crystal & case & functional & remark & result \\
\hline
charge-compensated Gd/Ge co-doped polar orthorhombic Hf$_{0.5}$Zr$_{0.5}$O$_{2}$ (Pca2_1) with Gd on 12.5% and Ge on 6.25% of cation sites and vacancies on 3.12% of O sites & stress-free, one quasi-random Hf13Zr13Gd4Ge2O62 cell, single domain, axis 1 the long one and 3 along the polarization as counted from fluorite & DFT-PBEsol & not checked against measurements & C11 311 GPa; C22 346 GPa; C33 344 GPa; C23 120 GPa; C13 107 GPa; C12 129 GPa \\
Hf$_{0.5}$Zr$_{0.5}$O$_{2}$:La (Pca2₁, 6.25% cation-site substitution, 1.56% of O sites vacant for charge balance) & (001) film at +1% biaxial strain, one quasi-random Hf15Zr15La2O63 cell, single domain, axis 1 the long one and 3 along the polarization as counted from fluorite & r2SCAN+rVV10 & not checked against measurements & C11 307 GPa; C22 355 GPa; C33 348 GPa; C23 114 GPa; C13 93 GPa; C12 110 GPa \\
(Mg, Si)-codoped w-AlN with Mg on 8.33% and Si on 8.33% of cation sites & (0001) film at +3% biaxial strain, one quasi-random Al40Mg4Si4N48 cell, single domain & DFT (r2SCAN) & not checked against measurements & C11 333 GPa; C12 91 GPa; C13 102 GPa; C33 276 GPa; C44 127 GPa \\
wurtzite AlN with Y on 8.33% of the cation sites & (0001) film at -3% biaxial strain, one quasi-random Al44Y4N48 cell, single domain & r2SCAN+rVV10 & not checked against measurements & C11 399 GPa; C12 177 GPa; C13 126 GPa; C33 400 GPa; C44 92 GPa \\
In-doped wurtzite Ga$_{0.75}$Sc$_{0.25}$N with In on 12.5% of cation sites & stress-free, one quasi-random Ga30Sc12In6N48 cell, single domain & r2SCAN+rVV10 & not checked against measurements & C11 283 GPa; C12 138 GPa; C13 118 GPa; C33 252 GPa; C44 74 GPa \\
polar orthorhombic ZrO$_{2}$ (space group Pca2_1) with 6.25% of the cations replaced by Y and 6.25% by Nb & (001) film at +2% biaxial strain, one quasi-random Zr28Y2Nb2O64 cell, single domain, axis 1 the long one and 3 along the polarization as counted from fluorite & r2SCAN+rVV10 & not checked against measurements & C11 218 GPa; C22 344 GPa; C33 333 GPa; C23 100 GPa; C13 58 GPa; C12 58 GPa \\
wurtzite AlN with Li on 8.33% of the cation sites and Hf on 16.7% of the cation sites & stress-free, one quasi-random Al36Hf8Li4N48 cell, single domain & DFT (r2SCAN) & not checked against measurements & C11 312 GPa; C12 127 GPa; C13 117 GPa; C33 235 GPa; C44 97 GPa \\
Mg/Hf co-substituted wurtzite-type AlN with cation fractions x_Mg = 25% and x_Hf = 25% and the dopants fully segregated to every second cation plane normal to [0001] & stress-free, Al24Mg12Hf12N48 cell, single domain & r2SCAN+rVV10 & not checked against measurements & C11 276 GPa; C12 121 GPa; C13 120 GPa; C33 198 GPa; C44 79 GPa \\
Sc-doped wurtzite AlN with Sc on 16.7% of cation sites & (0001) film at +2% biaxial strain, one quasi-random Al40Sc8N48 cell, single domain & DFT-PBEsol & not checked against measurements & C11 307 GPa; C12 125 GPa; C13 120 GPa; C33 205 GPa; C44 113 GPa \\
In-doped wurtzite Al$_{0.83}$Sc$_{0.17}$N with In on 16.7% of cation sites & stress-free, one quasi-random Al32Sc8In8N48 cell, single domain & DFT (LDA) & not checked against measurements & C11 311 GPa; C12 142 GPa; C13 125 GPa; C33 273 GPa; C44 88 GPa \\
ZrO$_{2}$:Zn (Pca2₁, 9.38% cation-site substitution, 4.69% of O sites vacant for charge balance) & stress-free, one quasi-random Zr29Zn3O61 cell, single domain, axis 1 the long one and 3 along the polarization as counted from fluorite & DFT (LDA) & not checked against measurements & C11 338 GPa; C22 342 GPa; C33 352 GPa; C23 140 GPa; C13 130 GPa; C12 149 GPa \\
polar orthorhombic (Pca21) Hf0.5Zr0.5O2 with Y on 6.25% of the cation sites and compensating vacancies on 1.56% of the O sites & (111) film at +2% biaxial strain, one quasi-random Hf15Zr15Y2O63 cell, single domain, axis 1 the long one and 3 along the polarization as counted from fluorite & DFT (LDA) & not checked against measurements & C11 341 GPa; C22 378 GPa; C33 373 GPa; C23 122 GPa; C13 105 GPa; C12 132 GPa \\
o-Hf$_{0.5}$Zr$_{0.5}$O$_{2}$ (Pca2₁, polar) & (001) film at +3% biaxial strain, one quasi-random Hf16Zr16O64 cell, single domain, axis 1 the long one and 3 along the polarization as counted from fluorite & DFT-PBEsol & not checked against measurements & C11 167 GPa; C22 338 GPa; C33 324 GPa; C23 98 GPa; C13 47 GPa; C12 34 GPa \\
ZrO$_{2}$:Be (Pca2₁, 9.38% cation-site substitution, 4.69% of O sites vacant for charge balance) & stress-free, one quasi-random Zr29Be3O61 cell, single domain, axis 1 the long one and 3 along the polarization as counted from fluorite & DFT-PBEsol & not checked against measurements; a more distorted form of the stress-free polar phase is lower & C11 319 GPa; C22 331 GPa; C33 330 GPa; C23 113 GPa; C13 114 GPa; C12 130 GPa \\
wurtzite AlN with Mg on 6.25% of the cation sites and W on 2.08% of the cation sites & stress-free, one quasi-random Al44Mg3WN48 cell, single domain & DFT (LDA) & not checked against measurements & C11 371 GPa; C12 141 GPa; C13 114 GPa; C33 321 GPa; C44 109 GPa \\
Ga-doped wurtzite Al$_{0.75}$Sc$_{0.25}$N with Ga on 8.33% of cation sites & stress-free, one quasi-random Al32Sc12Ga4N48 cell, single domain & DFT (LDA) & not checked against measurements & C11 324 GPa; C12 154 GPa; C13 135 GPa; C33 240 GPa; C44 99 GPa \\
Mg-doped wurtzite ZnO with Mg on 33.3% of cation sites & (0001) film at 0% biaxial strain, one quasi-random Zn32Mg16O48 cell, single domain & DFT (LDA) & not checked against measurements & C11 214 GPa; C12 128 GPa; C13 115 GPa; C33 206 GPa; C44 42 GPa \\
polar orthorhombic (Pca21) ZrO2 with Y on 6.25% of the cation sites, Ge on 3.12% of the cation sites and compensating vacancies on 1.56% of the O sites & stress-free, one quasi-random Zr29Y2GeO63 cell, single domain, axis 1 the long one and 3 along the polarization as counted from fluorite & hybrid DFT (HSE06) & not checked against measurements & C11 309 GPa; C22 386 GPa; C33 389 GPa; C23 128 GPa; C13 99 GPa; C12 124 GPa \\
wurtzite Al$_{0.75}$Sc$_{0.25}$N alloyed with Be at 4.17% of the metal sites and O at 4.17% of the non-metal sites & stress-free, one quasi-random Al34Sc12Be2N46O2 cell, single domain & DFT (r2SCAN) & not checked against measurements & C11 318 GPa; C12 140 GPa; C13 124 GPa; C33 243 GPa; C44 105 GPa \\
La-doped wurtzite GaN with La on 8.33% of cation sites & (0001) film at +2% biaxial strain, one quasi-random Ga44La4N48 cell, single domain & DFT (LDA) & not checked against measurements & C11 279 GPa; C12 107 GPa; C13 97 GPa; C33 312 GPa; C44 83 GPa \\
B-doped wurtzite GaN with B on 8.33% of cation sites & (0001) film at +2% biaxial strain, one quasi-random Ga44B4N48 cell, single domain & r2SCAN+rVV10 & not checked against measurements & C11 344 GPa; C12 108 GPa; C13 95 GPa; C33 381 GPa; C44 106 GPa \\
HfO$_{2}$:Si (polar orthorhombic, Pca2_1) with Si on 3.12% of cation sites and 3.12% of O sites vacant, the vacancies uncompensated & stress-free, one quasi-random Hf31SiO62 cell, single domain, axis 1 the long one and 3 along the polarization as counted from fluorite & DFT-PBEsol & not checked against measurements & C11 368 GPa; C22 382 GPa; C33 361 GPa; C23 130 GPa; C13 114 GPa; C12 148 GPa \\
Ga,F-codoped polar orthorhombic Hf$_{0.5}$Zr$_{0.5}$O$_{2}$ (Pca2₁) with Ga on 6.25% of cation sites and F on 3.12% of anion sites & stress-free, one quasi-random Hf15Zr15Ga2O62F2 cell, single domain, axis 1 the long one and 3 along the polarization as counted from fluorite & DFT-PBEsol & not checked against measurements & C11 330 GPa; C22 369 GPa; C33 375 GPa; C23 126 GPa; C13 101 GPa; C12 125 GPa \\
wurtzite Al0.75Sc0.25N with Ti on 18.8% of the cation sites and compensating vacancies on 6.25% of the cation sites & stress-free, one quasi-random Al24Sc12Ti9N48 cell, single domain & r2SCAN+rVV10 & not checked against measurements & C11 280 GPa; C12 156 GPa; C13 131 GPa; C33 137 GPa; C44 107 GPa \\
polar orthorhombic (Pca21) ZrO2 with La on 3.12% of the cation sites, Ga on 3.12% of the cation sites and compensating vacancies on 1.56% of the O sites & stress-free, one quasi-random Zr30LaGaO63 cell, single domain, axis 1 the long one and 3 along the polarization as counted from fluorite & hybrid DFT (HSE06) & not checked against measurements & C11 333 GPa; C22 358 GPa; C33 361 GPa; C23 115 GPa; C13 95 GPa; C12 124 GPa \\
ZrO$_{2}$:Mg (Pca2₁, 3.12% cation-site substitution, 1.56% of O sites vacant for charge balance) & stress-free, one quasi-random Zr31MgO63 cell, single domain, axis 1 the long one and 3 along the polarization as counted from fluorite & hybrid DFT (HSE06) & not checked against measurements & C11 332 GPa; C22 389 GPa; C33 391 GPa; C23 127 GPa; C13 95 GPa; C12 126 GPa \\
polar orthorhombic (Pca21) HfO2 with Sr on 3.12% of the cation sites and compensating vacancies on 1.56% of the O sites & (001) film at -3% biaxial strain, one quasi-random Hf31SrO63 cell, single domain, axis 1 the long one and 3 along the polarization as counted from fluorite & r2SCAN+rVV10 & not checked against measurements & C11 478 GPa; C22 388 GPa; C33 428 GPa; C23 155 GPa; C13 152 GPa; C12 215 GPa \\
Sr-doped wurtzite ZnO with Sr on 16.7% of cation sites & stress-free, one quasi-random Zn40Sr8O48 cell, single domain & DFT (r2SCAN) & not checked against measurements & C11 167 GPa; C12 108 GPa; C13 96 GPa; C33 163 GPa; C44 32 GPa \\
HfO$_{2}$:Gd (Pca2₁, 6.25% cation-site substitution, 1.56% of O sites vacant for charge balance) & (001) film at +1% biaxial strain, one quasi-random Hf30Gd2O63 cell, single domain, axis 1 the long one and 3 along the polarization as counted from fluorite & DFT (LDA) & not checked against measurements & C11 366 GPa; C22 386 GPa; C33 367 GPa; C23 126 GPa; C13 118 GPa; C12 140 GPa \\
Hf$_{0.5}$Zr$_{0.5}$O$_{2}$:Ca (Pca2₁, 3.12% cation-site substitution, 1.56% of O sites vacant for charge balance) & (111) film at +3% biaxial strain, one quasi-random Zr16Hf15CaO63 cell, single domain, axis 1 the long one and 3 along the polarization as counted from fluorite & r2SCAN+rVV10 & not checked against measurements & C11 242 GPa; C22 363 GPa; C33 368 GPa; C23 109 GPa; C13 62 GPa; C12 86 GPa \\
polar orthorhombic (Pca21) Hf0.5Zr0.5O2 with Ce on 18.8% of the cation sites & stress-free, one quasi-random Hf13Zr13Ce6O64 cell, single domain, axis 1 the long one and 3 along the polarization as counted from fluorite & r2SCAN+rVV10 & not checked against measurements & C11 350 GPa; C22 389 GPa; C33 379 GPa; C23 141 GPa; C13 121 GPa; C12 149 GPa \\
charge-compensated Gd/Ge co-doped polar orthorhombic HfO$_{2}$ (Pca2_1) with Gd on 12.5% and Ge on 6.25% of cation sites and vacancies on 3.12% of O sites & stress-free, one quasi-random Hf26Gd4Ge2O62 cell, single domain, axis 1 the long one and 3 along the polarization as counted from fluorite & DFT (LDA) & not checked against measurements & C11 341 GPa; C22 342 GPa; C33 352 GPa; C23 108 GPa; C13 116 GPa; C12 141 GPa \\